the aqueous cleavage of the Si-O bond of SiF3-OSi(OH)3 (a cluster model of SiO2) by water, 1 further explicit water, in pure water, associative path by ωB97M-V/SMD//B3LYP-D4 (remark: this method missed its lab check; the vibrations don't confirm a saddle) -> electronic energy of the third transition state relative to the separated reactants (H transfer) -5.4 kJ/mol